DFT results

According to r2SCAN+rVV10, arsenic-tellurium-selenium glass (42 at.% As, 23 at.% Te and 35 at.% Se) (remark: a learned potential made the glass) has an optical relative permittivity ε_opt of 11.2 and an ε_static of 16.5.

At the r2SCAN+rVV10 level, Hf20.2Zr9.9Al4.9Ba3O44.6N17.3 glass (remark: a learned potential made the glass) shows an optical relative permittivity ε_opt of 4.94 and an ε_static of 19.3.